DFT results

Calculations on the H_i defect in cubic boron arsenide (0 charge state, C_3v configuration) with DFT (r2SCAN) yield a H-B bond distance at the defect in the 64-site cell with one k-point of 1.208 angstrom and a net μ_spin of 1 μB.